DFT-r2SCAN gives AlZnPdBa [R3m, rhombohedral] an interband contribution to ε_2 at 0.5 eV of 41, an interband contribution to ε_2 at 0.75 eV of 36, an interband contribution to ε_2 at 1 eV of 16, an interband contribution to ε_2 at 1.25 eV of 11, an interband contribution to ε_2 at 1.5 eV of 10 and an interband contribution to ε_2 at 2 eV of 9.2.
DFT-r2SCAN predicts that Ga4Zn3CuLa2 [P-4m2, tetragonal] has an interband contribution to ε_2 at 3 eV of 15 and an interband contribution to ε_2 at 5 eV of 8.4.